Calculated properties

Crystal & Case & Functional & Remark & gas-phase electronic energy component of the Gibbs free energy of activation at 25 °C [kJ mol⁻¹] & ΔΔG‡_solv (continuum model, 25 °C) [kJ mol⁻¹] & ZPE contribution to ΔG‡ at 25 °C [kJ mol⁻¹] & Thermal enthalpy contribution to ΔG‡ at 25 °C [kJ mol⁻¹] & Entropy term (-TΔS) of the free energy barrier at 25 °C [kJ mol⁻¹] \\
\hline
aqueous Si-O scission with the HF/H3O⁺ pair as the etchant (Si(GeH3)3-OH cluster for SiGe) & 3 more waters included explicitly, 1 mol dm⁻³ etchant with its components already associated, proceeds associatively & ωB97M-V/SMD//B3LYP-D4 & this method missed its lab check; rough, as its top isn't a saddle & -2.0 & -16.9 & 9.5 & 7.1 & 41.8 \\
aqueous-phase Ge–Ge cleavage reaction of Ge(GeH3)(OH)2-GeH3 (a cluster model for Ge) with F⁻ & associative pathway, 6 additional explicit waters, etchant concentration 1 mol/L & ωB97M-V/SMD//B3LYP-D4 & this method missed its lab check; ωB97M-V's barriers for Ge and SiGe are far above those from measured etch rates & -15.3 & 74.1 & -8.8 & 0.0 & 55.6 \\
aqueous-phase scission of the scandium–oxygen bond in ScCl2(H2O)-OSc(OH)2(H2O) (a molecular model for Sc2O3) by the OH⁻ ion & extra explicit H2O: 3, etchant: 1 mol/L, reaction type: hydrolysis & ωB97M-V/SMD//B3LYP-D4 & this method missed its lab check; the metal has fewer neighbors than in many solids, so may react far more easily than its film; the metal may hold too few waters; ωB97M-V's barriers on metals are below measured ones; forms with a further bridge, which can be much lower, were left out & 17.7 & 33.1 & -0.6 & -3.8 & 7.8 \\
cleavage of the Sc–O bond by aqueous F⁻ in the Sc(OH)F(H2O)-OSc(OH)2(H2O) cluster model of Sc2O3 & 3 additional explicit waters, etchant concentration 1 mol/L, via initial coordination of the entering group to the metal & ωB97M-V/SMD//B3LYP-D4 & this method missed its lab check; the metal has fewer neighbors than in many solids, so may react far more easily than its film; the metal may hold too few waters; ωB97M-V's barriers on metals are below measured ones; forms with a further bridge, which can be much lower, were left out & 79.4 & -29.5 & -6.6 & 1.0 & -2.9 \\
water-phase oxidation of Ge-H in the SiGe model cluster GeH(SiH3)2-H by peroxyacetic acid with HF & 3 additional explicit water molecules, 1 M preassociated etchant, single-step oxidation & ωB97M-V/SMD//B3LYP-D4 & this method missed its lab check; B3LYP-D4 and ωB97M-V disagree, so the saddle may be misplaced; probably too high, as this functional overestimates saddles with a long O-O bond; ωB97M-V's barriers for Ge and SiGe are far above those from measured etch rates & 95.8 & -7.9 & -7.4 & 4.1 & 42.7 \\
solution-phase oxidation by HO2⁻ of the Si–Si linkage in SiH2(SiH3)–SiH3 (a cluster mimicking silicon, with water as solvent) & stepwise oxidative pathway, 1 M etchant, 4 added explicit waters & ωB97M-V/SMD//B3LYP-D4 & this method missed its lab check & -35.3 & 42.2 & 0.2 & 5.7 & 39.0 \\
aqueous reaction of water with Si(NH2)3-N(SiH3)2 (a model cluster for silicon nitride) that breaks the Si–N bond with the help of H2PO4⁻ & associative pathway, 3 additional explicit waters, etchant concentration 1 mol/L & ωB97M-V/SMD//B3LYP-D4 & this method missed its lab check; another of the molecules may react from a side branch more easily; a lower path may exist; ωB97M-V's Si-N barriers are far below those from measured etch rates & 211.1 & -223.7 & 11.2 & 0.9 & 51.3 \\
Ge-Ge bond oxidation of GeH(OH)2-GeH3 (germanium cluster model) by H2O2 with HF in aqueous solution & stepwise oxidation by 1 molar preassociated etchant with 3 added explicit waters & ωB97M-V/SMD//B3LYP-D4 & this method missed its lab check; ωB97M-V's barriers for Ge and SiGe are far above those from measured etch rates & 21.6 & 40.1 & 2.9 & 2.4 & 49.1 \\
NH3-facilitated reaction of water with SiH(SiH3)F-SiH3 (a silicon cluster model) that breaks the Si–Si bond in aqueous solution & associative pathway, 3 additional explicit waters, etchant concentration 1 mol/L & ωB97M-V/SMD//B3LYP-D4 & this method missed its lab check & 49.0 & -59.2 & 6.0 & 0.2 & 51.7 \\
Si-H bond of SiH2(SiH3)-H, a cluster model of Si, cleaved in water by OH⁻ with N(CH3)4⁺ & 3 more waters included explicitly, 1 mol dm⁻³ etchant with its components already associated, proceeds associatively & ωB97M-V/SMD//B3LYP-D4 & this method missed its lab check & -21.6 & 40.1 & -3.4 & 0.3 & 48.7 \\
NH3-facilitated reaction of water with GeH3-H that breaks the Ge–H bond in aqueous solution & direct mechanism with no adduct intermediate, 3 additional explicit waters, etchant concentration 1 mol/L & ωB97M-V/SMD//B3LYP-D4 & this method missed its lab check; ωB97M-V's barriers for Ge and SiGe are far above those from measured etch rates & 162.8 & -46.5 & -4.0 & -0.6 & 39.3 \\